* TaSr2NO3 (space group #71): r2SCAN (remark: doubtful) effective mass of electrons 0.28 m0
* BeO (space group Fm-3m): revTPSS effective mass of electrons 0.57 m0
* GaHg2NaS4 (space group #121): revTPSS effective mass of electrons 0.13 m0
* C2H6Zn (space group P21/c): HSE12s effective mass of electrons 1.23 m0
* BiLiBa (space group #194), shear strain of +5.4% between the [0001] and [1-100] directions: PBEsol (remark: doubtful) effective mass of electrons 0.31 m0
* AuInGeSe4 (space group I-4): PBEsol effective mass of electrons 0.05 m0
* YSeCl (space group #59): rev-vdW-DF2 (remark: doubtful) effective mass of electrons 0.66 m0
* FeTi3O6 (space group #36): r2SCAN (remark: doubtful: the gap is so narrow that the bands may be inverted) effective mass of electrons 5.43 m0
* Bi3Sr4Li4Sb (space group #107), under uniaxial strain of -0.75% in the [100] direction: GLLB-SC (remark: doubtful) effective mass of electrons 0.51 m0
* ordered Si0.5Ge0.5 (space group #82): LMBJ (remark: doubtful) effective mass of electrons 0.28 m0
* PdCaO3 (space group #194): r2SCAN effective mass of electrons 0.92 m0
* NiScLiSi (space group #216): PBEsol effective mass of electrons 0.93 m0
* CH3BCl5NSi (space group #11): HSE06+D3(BJ) (remark: doubtful) effective mass of electrons 2.75 m0
* HgInLaS3 (space group #63), under uniaxial strain of -1% in the [100] direction: r2SCAN effective mass of electrons 0.48 m0
* BiSrCs (space group #129): PBEsol effective mass of electrons 0.16 m0
* BiSrPbSbO6 (space group #216): LDA effective mass of electrons 0.33 m0